DFT results

[r2SCAN meta-GGA] O vacancy with added NH near the interface of amorphous HfO2 on amorphous In2O3, 1.0 Å into the amorphous HfO2 from interface 1 (remark: one site in one model; a lower structure may be missing; the passivant doesn't stay bonded at the defect; not checked against measurements): binding energy (positive if bound) relative to a free NH radical, charge +2 before and after = 2.42 eV
[HSE06 hybrid DFT] oxygen vacancy complexed with NH in the vicinity of the SiO2/InGaZnO4 interface (both amorphous, model 2), 5.7 Å into the amorphous SiO2 from interface 2 (remark: one site in one model; not checked against measurements): binding energy (positive if bound) relative to a free NH radical, charge 0 before and after = 7.02 eV, NH binding energy Eb (free-radical reference, EF at the a-InGaZnO4 VBM, positive = bound) = 1.87 eV, binding energy with respect to the gas-phase NH radical (positive when bound) for a Fermi level in the middle of the amorphous InGaZnO4 band gap = 4.50 eV, Eb(NH) (free-radical reference, EF = E_CBM of a-InGaZnO4, positive if bound) = 7.02 eV
[r2SCAN meta-GGA] O vacancy with added NH near the interface of amorphous Al2O3 on amorphous InGaZnO4, 5.1 Å into the amorphous Al2O3 from interface 1 (remark: one site in one model; not checked against measurements): binding energy (positive if bound) relative to a free NH radical, charge 0 before and after = 7.04 eV
[r2SCAN meta-GGA] O vacancy with added NH near the interface of amorphous HfO2 on amorphous InGaZn4O7, 0.2 Å into the amorphous HfO2 from interface 1 (remark: one site in one model; the defect moves or rebonds away from this site; a lower structure may be missing; not checked against measurements): Eb(NH) (free-radical reference, EF = E_CBM of a-InGaZn4O7, positive if bound) = 1.79 eV